[r2SCAN meta-GGA] oxygen-vacancy–nitrogen complex near the amorphous SiO2/amorphous InGaZnO4 interface (model no. 2), 1.7 Å into the amorphous SiO2 from interface 1 (remark: one site in one model; not checked against measurements): binding energy (positive if bound) relative to a free N atom (charge 0 before and after) = 5.68 eV, binding energy (positive if bound) relative to a free N atom (Fermi level at the CBM of amorphous InGaZnO4) = 5.68 eV
[HISS] O vacancy with added N near the amorphous Al2O3/amorphous InGaZnO4 interface, 1.5 Å into the amorphous InGaZnO4 from interface 1 (remark: one site in one model; a nearby site is lower; a lower state of another sort isn't counted; a lower structure may be missing; the passivant doesn't stay bonded at the defect; the defect moves or rebonds away from this site; its depth differs with its charge; not checked against measurements): binding energy (positive if bound) relative to a free N atom (Fermi level at the VBM of amorphous InGaZnO4) = 6.98 eV, binding energy (positive if bound) relative to a free N atom (Fermi level at mid-gap of amorphous InGaZnO4) = 3.43 eV